NaBeN in P63/mmc, #194 was studied in DFT-LDA, where its lowest optical phonon at the zone centre (negative if imaginary) equals 162.9 cm⁻¹.
BaN2 (barium pernitride) in C2/c, #15 was studied in PET-OMat-S (machine-learned potential), where its lowest optical phonon at the zone centre (negative if imaginary) equals 77.06 cm⁻¹.
H3BOF4 in P-1, #2 (at 1.5 gigapascals) was studied in HSE06+D3(BJ), where its lowest optical phonon at the zone centre (negative if imaginary) equals 77.10 cm⁻¹.
Sr2Au2MgO2Se2 in I4/mmm, #139 was studied in MACE-MPA-0+D3(BJ) (machine-learned potential), where its lowest optical phonon at the zone centre (negative if imaginary) equals 33.54 cm⁻¹.
Within hybrid DFT (HSE06), LiLu2RuO6 in P21/c, #14 (-1.6% uniaxial deformation along [010]) is found to have a lowest optical phonon at the zone centre (negative if imaginary) of 59.64 cm⁻¹.
Cs3Au2I in Immm, #71 was studied in DFT-LDA, where its lowest optical phonon at the zone centre (negative if imaginary) equals 17.19 cm⁻¹.
Within HSE12s, MoP2 in Cmc21 (-1.5% uniaxial strain along [100]) is found to have a lowest optical phonon at the zone centre (negative if imaginary) of 229.4 cm⁻¹.
Within DFT (r2SCAN), ScPt2Zn in I4/mmm, #139 (uniaxial ε_[100] = -2.25%, ε⊥ = 0) is found to have a lowest optical phonon at the zone centre (negative if imaginary) of 106.0 cm⁻¹.
NiGe (nickel germanide) in P63/mmc, #194 was studied in DFT-LDA, where its lowest optical phonon at the zone centre (negative if imaginary) equals 177.4 cm⁻¹.
CaCd2Sb2 in P-3m1, #164 (at 2 gigapascals) was studied in DFT (r2SCAN), where its lowest optical phonon at the zone centre (negative if imaginary) equals 50.47 cm⁻¹.
Within DFT (PBEsol), MgCdZn2S4 in Cm, #8 (biaxially strained by +1.6% in the (001) plane) is found to have a lowest optical phonon at the zone centre (negative if imaginary) of 57.99 cm⁻¹, a mean electronic relative permittivity of 5.623 and a long-wavelength refractive index (mean over directions) of 2.371.
Within hybrid DFT (HSE06), Sr2RuGa in R3m (+1.5% biaxial strain in the (0001) plane) is found to have a lowest optical phonon at the zone centre (negative if imaginary) of 70.94 cm⁻¹.